First-principles data

Crystal  Space group  System  Functional  Remark  Result
ordered Mg0.25Zn0.75O  P3m1  (0001)-plane biaxial strain: -1%  PET-OMat-S+D3(BJ) (machine-learned potential)  -  energy relative to the unstrained cell 1.613 meV/atom; mean in-plane stress, positive in tension -2.195 GPa
Pb2FeTaO6  Fm-3m  +3% uniaxial strain along [111], other dimensions held  PBEsol  not the ground state; doubtful: the cells may be in different spin or electronic states, so their differences needn't come from the stated change  energy relative to the unstrained cell 0.956 meV/atom
tetragonal platinous sulfide  -  +1.8% shear deformation between [110] and [001]  GFN1-xTB (tight binding)  doubtful: it relaxed to a cell whose proportions differ from the given one's by over 8%  energy relative to the unstrained cell 0.321 meV/atom; shear stress 0.312 GPa
YGe2SbTe5  P3m1  +2.4% uniaxial strain along [0001], other dimensions held  rev-vdW-DF2  -  energy relative to the unstrained cell 3.148 meV/atom; uniaxial stress, positive in tension 1.333 GPa
GaSBr  Pmmn  ε = -3.6% along [010], all other strain components zero  PBE+D3(BJ)  -  energy relative to the unstrained cell 8.170 meV/atom; uniaxial stress, positive in tension -3.127 GPa
ZrTiO4  P2/c  +1% biaxial strain in the (010) plane  BLYP  doubtful: it includes the strain energy of another functional's geometry  energy relative to the unstrained cell -4.648 meV/atom
GeSn2N4  P21/m  uniaxial [001] strain of +2%  PBEsol  -  energy relative to the unstrained cell 2.132 meV/atom; uniaxial stress, positive in tension 2.337 GPa
Fe4Ni  Fmmm  -1% biaxial strain in the (001) plane  EAM (force field)  -  energy relative to the unstrained cell 2.360 meV/atom; mean in-plane stress, positive in tension -3.311 GPa
Pb3Zr2TiO9  Pm  +1.6% biaxial strain in the (010) plane  MACE-MPA-0 (machine-learned potential)  -  energy relative to the unstrained cell 3.366 meV/atom; mean in-plane stress, positive in tension 2.176 GPa
NiBrI  R3m  +3% biaxial strain in the (0001) plane, other dimensions held  MACE-MPA-0+D3(BJ) (machine-learned potential)  -  energy relative to the unstrained cell 12.38 meV/atom; mean in-plane stress, positive in tension 2.360 GPa
Zr2N2O  P21/m  +3% biaxial strain in the (001) plane, other dimensions held  PBE  -  energy relative to the unstrained cell 32.05 meV/atom; mean in-plane stress, positive in tension 12.27 GPa
ZrScInC  P-6m2  (10-10)-plane biaxial strain: -1%  PET-MAD-S 1.6 (machine-learned potential)  -  energy relative to the unstrained cell 2.394 meV/atom; mean in-plane stress, positive in tension -2.155 GPa
Ba2TiZrO6  P4/mmm  +1% uniaxial strain along [100]  r²SCAN  -  energy relative to the unstrained cell 1.161 meV/atom; uniaxial stress, positive in tension 2.679 GPa
Mo3InTe3  P63/m  (0001)-plane biaxial strain: -1.5%  PET-OMAD-S (machine-learned potential)  -  energy relative to the unstrained cell 1.557 meV/atom; mean in-plane stress, positive in tension -0.781 GPa
ordered PbZr0.5Ti0.5O3  Pmm2  (010)-plane biaxial strain: +2.4%  PET-MAD-S 1.6 (machine-learned potential)  -  energy relative to the unstrained cell 8.593 meV/atom; mean in-plane stress, positive in tension 3.895 GPa
ZrSn3S8  R-3m  (0001)-plane biaxial strain: +0.75%  PBE  -  energy relative to the unstrained cell 0.716 meV/atom; mean in-plane stress, positive in tension 0.614 GPa